Simulation summary

Compound; System; Theory; Remark; Result
amorphous In2O3; "O atom (bonded to 3 In; to 4 In without the defect; 2.04 Å from the defect) at interstitial H (charge -1; as a hydroxyl; nearest metals In at 2.5 Å, In at 2.6 Å, In at 2.6 Å, In at 2.7 Å and In at 3.0 Å)"; HSE06 on r2SCAN geometries; "such values missed their lab check; a learned potential made the glass; it may ionize in a larger cell; metals trap two of the electrons, and in HSE06 such forms are almost never as stable as charge +1; includes a lasting rearrangement of the glass; the sign means little, as η is near 1"; ¹⁷O C_Q 4.39 MHz
non-crystalline In-Ga oxide of metal composition In:Ga = 1:5; O atom (bonded to 3 Ga at 1.86 to 2.09 Å), quenched structure 3, no defects; HSE06 on r2SCAN geometries; "such values missed their lab check; a learned potential made the glass"; ¹⁷O C_Q 3.78 MHz
amorphous In-Ga oxide (In:Ga = 1:2); O atom (bonded to 3 Ga at 1.87 to 2.05 Å), defect-free, quenched sample 5; HSE06 on r2SCAN geometries; "such values missed their lab check; a learned potential made the glass"; ¹⁷O C_Q 4.88 MHz
non-crystalline In-Ga oxide of metal composition In:Ga = 2:1; "O atom (bonded to 1 In and 2 Ga; 3.04 Å from the defect) at interstitial H (charge -1; as H on metal; nearest metals In at 1.9 Å, In at 1.9 Å, Ga at 2.3 Å, In at 3.2 Å and Ga at 3.3 Å)"; LAK on r2SCAN geometries; "such values missed their lab check; a learned potential made the glass; usually not the lowest form at this charge"; ¹⁷O C_Q 3.14 MHz
non-crystalline In-Ga oxide of metal composition In:Ga = 3:1; "O atom (bonded to 3 In and 1 Ga; 3.08 Å from the defect) at an O vacancy holding two H (charge 0; as two H on metals; the missing O was bonded to 3 In and 1 Ga; nearest metals Ga at 2.1 Å, In at 2.2 Å, In at 2.2 Å, In at 2.3 Å and In at 3.6 Å)"; HSE06 on r2SCAN geometries; "such values missed their lab check; a learned potential made the glass"; ¹⁷O C_Q 2.74 MHz
amorphous oxide with a metal composition of In:Ga:Zn = 1:1:2; "O atom (bonded to 1 In and 2 Ga; 2.77 Å from the defect) at an O vacancy holding two H (charge 0; as two H on metals; the missing O was bonded to 1 Ga and 2 Zn; nearest metals Ga at 1.9 Å, Zn at 1.9 Å, Zn at 2.1 Å, Zn at 3.1 Å and Ga at 3.3 Å)"; LAK on r2SCAN geometries; "such values missed their lab check; a learned potential made the glass"; ¹⁷O C_Q 5.43 MHz
non-crystalline In-Zn oxide of metal composition In:Zn = 1:2; "O atom (bonded to 3 In; 3.13 Å from the defect) at an O vacancy (charge +2; the missing O was bonded to 2 In and 2 Zn; nearest metals Zn at 2.2 Å, Zn at 2.7 Å, In at 2.8 Å, In at 3.0 Å and Zn at 3.1 Å)"; HSE06 on r2SCAN geometries; "such values missed their lab check; a learned potential made the glass"; ¹⁷O C_Q 4.90 MHz
amorphous oxide with a metal composition of In:Ga:Zn = 1:4:1; "O atom (bonded to 1 In and 2 Ga; 2.49 Å from the defect) at interstitial H (charge +1; as a hydroxyl; nearest metals Ga at 2.3 Å, Zn at 2.3 Å, Ga at 2.4 Å, Ga at 2.5 Å and In at 2.8 Å)"; HSE06 on r2SCAN geometries; "such values missed their lab check; a learned potential made the glass"; ¹⁷O C_Q 5.47 MHz
non-crystalline Ga-Zn oxide of metal composition Ga:Zn = 1:5; "O atom (bonded to 1 Ga and 3 Zn; 2.73 Å from the defect) at an O vacancy (charge 0; the missing O was bonded to 1 Ga and 2 Zn; nearest metals Zn at 1.6 Å, Zn at 1.6 Å, Ga at 2.4 Å, Zn at 2.7 Å and Zn at 2.8 Å)"; HSE06 on r2SCAN geometries; "such values missed their lab check; a learned potential made the glass"; ¹⁷O C_Q -3.05 MHz
non-crystalline In-Zn oxide of metal composition In:Zn = 2:1; "O atom (bonded to 3 In; 2.74 Å from the defect) at an O vacancy with one H 2.5 Å away (charge -1; as H on metal; the missing O was bonded to 4 In; the metals nearest to the vacant site are In at 1.6 Å, In at 1.9 Å, In at 2.4 Å, In at 2.6 Å and Zn at 3.6 Å)"; r²SCAN; "such values missed their lab check; a learned potential made the glass; it may ionize in a larger cell; metals trap two of the electrons, and in HSE06 such forms are almost never as stable as charge +1; the sign means little, as η is near 1"; "¹⁷O C_Q 3.94 MHz; ηQ 1"
amorphous Ga-Zn oxide (Ga:Zn = 1:2); "O atom (bonded to 2 Ga and 2 Zn; 2.57 Å from the defect) at an O vacancy holding one H (charge -1; as H on metal; the missing O was bonded to 1 Ga and 2 Zn; nearest metals Zn at 1.5 Å, Ga at 1.6 Å, Zn at 1.9 Å, Ga at 3.2 Å and Zn at 3.2 Å)"; HSE06 on r2SCAN geometries; "such values missed their lab check; a learned potential made the glass; metals trap two of the electrons, and in HSE06 such forms are almost never as stable as charge +1"; ¹⁷O C_Q 2.90 MHz
amorphous In-Ga-Zn oxide (In:Ga:Zn = 1:1:4); "O atom (bonded to 4 Zn; 3.47 Å from the defect) at an O vacancy (charge 0; the missing O was bonded to 1 In and 2 Zn; nearest metals Zn at 1.6 Å, Zn at 1.7 Å, In at 1.8 Å, Zn at 2.8 Å and In at 3.0 Å)"; LAK on r2SCAN geometries; "such values missed their lab check; a learned potential made the glass"; ¹⁷O C_Q -0.97 MHz
amorphous oxide with a metal composition of In:Ga:Zn = 1:3:6; O atom (bonded to 4 Zn at 2.02 to 2.06 Å), quenched structure 8, no defects; r²SCAN; "such values missed their lab check; a learned potential made the glass"; "¹⁷O C_Q -1.48 MHz; ηQ 0.72"
amorphous oxide with a metal composition of In:Ga:Zn = 10:1:1; "O atom (bonded to 3 In and 1 Ga; 3.03 Å from the defect) at an O vacancy holding two H (charge +2; as one H on metal and a hydroxyl; the missing O was bonded to 2 Ga and 1 Zn; nearest metals Ga at 1.8 Å, Zn at 1.9 Å, Ga at 2.8 Å, Ga at 3.2 Å and In at 3.5 Å)"; r²SCAN; "such values missed their lab check; a learned potential made the glass"; "¹⁷O C_Q 3.32 MHz; ηQ 0.38"
non-crystalline Ga-Zn oxide of metal composition Ga:Zn = 1:1; "O atom (bonded to 2 Ga and 1 Zn; 2.88 Å from the defect) at an O vacancy holding two H (charge +2; as one H on metal and a hydroxyl; the missing O was bonded to 2 Ga and 1 Zn; nearest metals Ga at 1.8 Å, Zn at 2.2 Å, Ga at 2.9 Å, Zn at 3.1 Å and Ga at 3.2 Å)"; HSE06 on r2SCAN geometries; "such values missed their lab check; a learned potential made the glass"; ¹⁷O C_Q 6.01 MHz
amorphous Ga-Zn oxide (Ga:Zn = 5:1); "O atom (neighbours Ga at 1.86 Å (which has 4 O), Ga at 1.89 Å (4 O), Zn at 1.99 Å (4 O); 2.47 Å from the defect) at an O vacancy (charge +2; the missing O was bonded to 2 Ga and 1 Zn; nearest metals Zn at 2.1 Å, Ga at 2.4 Å, Ga at 2.6 Å, Ga at 2.9 Å and Ga at 3.2 Å)"; r²SCAN; "such values missed their lab check; a learned potential made the glass"; "¹⁷O C_Q 5.40 MHz; ηQ 0.47"